{"compound": "FrY2F7 (francium yttrium fluoride)", "space_group": "Cmmm", "system": "neutral F vacancy (site 3 of 3), 30-atom cell", "method": "DFT (r2SCAN)", "net spin magnetization integrated over the cell [μ_B]": 1, "maximum local spin moment [μ_B]": 0.068}
{"compound": "La2Co3RuGe4", "space_group": "P-4m2", "system": "neutral Ge vacancy (next to 2 Co and 2 Ru), 30-atom cell", "method": "optPBE-vdW", "remark": "doubtful", "net spin magnetization integrated over the cell [μ_B]": 2.999}
{"compound": "α-NiMoO4", "system": "Pt at the Mo position (site 1 of 2), 1 in 4", "method": "DFT (r2SCAN)", "net spin magnetization integrated over the cell [μ_B]": 8, "maximum local spin moment [μ_B]": 1.646}
{"compound": "CsKO (cesium potassium oxide)", "space_group": "C2/m", "system": "neutral K self-interstitial, 36-atom cell", "method": "DFT (r2SCAN)", "remark": "doubtful", "net spin magnetization integrated over the cell [μ_B]": 1}
{"compound": "Ba2TiSnO6 (barium titanium tin oxide)", "space_group": "Fm-3m", "system": "neutral Ti vacancy, 40-atom cell", "method": "DFT (PBEsol)", "remark": "doubtful: the moment doesn't fit the electron count, so bands are partly filled on this k-mesh", "net spin magnetization integrated over the cell [μ_B]": 3.463, "maximum local spin moment [μ_B]": 0.332}
{"compound": "Bi2STeCl2", "space_group": "P3m1", "system": "O at the Cl position (site 1 of 2), 1 in 8", "method": "r2SCAN+D3(BJ)", "remark": "doubtful: the moment doesn't fit the electron count, so bands are partly filled on this k-mesh", "net spin magnetization integrated over the cell [μ_B]": 0.778, "maximum local spin moment [μ_B]": 0.431}
{"compound": "half-Heusler TiPdGe", "system": "neutral Ti vacancy, 48-atom cell", "method": "DFT (r2SCAN)", "net spin magnetization integrated over the cell [μ_B]": 2, "maximum local spin moment [μ_B]": 0.107}
{"compound": "Fe3GaSi2", "space_group": "P6/mmm", "system": "neutral C interstitial, 36-atom cell", "method": "DFT (PBEsol)", "remark": "doubtful", "net spin magnetization integrated over the cell [μ_B]": 21.64}
{"compound": "CsSrN9 (cesium strontium nitride)", "space_group": "C2/c", "system": "C at the N position (site 2 of 5), 1 in 36", "method": "DFT (r2SCAN)", "net spin magnetization integrated over the cell [μ_B]": 1, "maximum local spin moment [μ_B]": 0.289}
{"compound": "ScIn6AlN8", "space_group": "C2/m", "system": "neutral In vacancy (site 2 of 3), 32-atom cell", "method": "DFT (PBEsol)", "remark": "doubtful: the moment doesn't fit the electron count, so bands are partly filled on this k-mesh", "net spin magnetization integrated over the cell [μ_B]": 2.227, "maximum local spin moment [μ_B]": 0.275}
{"compound": "Zr2Ti2CrN5", "space_group": "R3m", "system": "neutral N vacancy (next to 6 Ti), 40-atom cell", "method": "hybrid DFT (HSE06)", "net spin magnetization integrated over the cell [μ_B]": 8.031, "maximum local spin moment [μ_B]": 2.530}
{"compound": "Y2CrMnO6 (yttrium chromium manganese oxide)", "space_group": "P21/c", "system": "neutral antisite Cr on the Y sublattice, 40-atom cell", "method": "DFT (r2SCAN)", "remark": "not the ground state", "net spin magnetization integrated over the cell [μ_B]": 31, "maximum local spin moment [μ_B]": 3.442}
{"compound": "ScAgP2O7", "space_group": "C2", "system": "neutral Cu interstitial, 33-atom cell", "method": "TM", "remark": "doubtful", "net spin magnetization integrated over the cell [μ_B]": 0.320, "maximum local spin moment [μ_B]": 0.055}
{"compound": "LiAgSO4", "space_group": "I-4", "system": "Mn at the Ag position, 1 in 5", "method": "LDA+U", "remark": "doubtful: the moment doesn't fit the electron count, so bands are partly filled on this k-mesh", "net spin magnetization integrated over the cell [μ_B]": 5.002, "maximum local spin moment [μ_B]": 4.657}
{"compound": "Ga5Al3N4P4", "space_group": "R3m", "system": "C at the N position (site 2 of 4), 1 in 12", "method": "DFT (r2SCAN)", "remark": "doubtful", "net spin magnetization integrated over the cell [μ_B]": 0.263, "maximum local spin moment [μ_B]": 0.044}
{"compound": "Cu2InAlSSe3", "space_group": "P1", "system": "neutral antisite Cu on the Al sublattice, 40-atom cell", "method": "DFT (PBEsol)", "remark": "doubtful", "net spin magnetization integrated over the cell [μ_B]": 0.336, "maximum local spin moment [μ_B]": 0.041}